At the optB88-vdW//rev-vdW-DF2 level, Pt(CH2CHCH2)2 on PtSi(011) (axes b < a < c), Si termination, precovered with 5.7 I per nm² (surface cell area 1.58 nm²) (remark: the same calculation in rev-vdW-DF2 missed its lab check on clean surfaces; the surface itself rearranges; the layer rearranges into a higher form than its reference, and a lower one may exist; an adsorbed state may be short-lived) shows an adsorption energy E_ads (negative = bound) of -0.72 eV and an adsorption energy relative to that on the clean surface (positive = destabilized) of 3.22 eV.